Computed values

- La3GaP4 (No. 26): r2SCAN+rVV10 heat of formation -1.43 eV per atom
- Zn3GaN3 (No. 19): r2SCAN total magnetic moment per atom 0.00 Bohr magnetons per atom
- WNiCu2 (Pmm2): r2SCAN V/N 12.4 Å³ per atom
- Sr7Tc9O27 (No. 162): r2SCAN V/N 12.5 Å³ per atom
- P2O2Te (No. 15): r2SCAN+rVV10 heat of formation -1.04 eV per atom
- CaSnN2 (No. 166): r2SCAN relative total energy ΔE of the chalcopyrite structure 48 meV atom⁻¹
- TaRhGe (No. 62): r2SCAN+D4 density ρ 13.04 g/cc, signed distance to the hull of all other phases (positive above) 9 meV atom⁻¹, DOS(EF) 0.17 per eV per atom
- Ge2TcO6 (P21/c): r2SCAN density ρ 6.34 g/cc, signed distance to the hull of all other phases (positive above) 19 meV atom⁻¹, cohesive energy Ec 5.20 eV per atom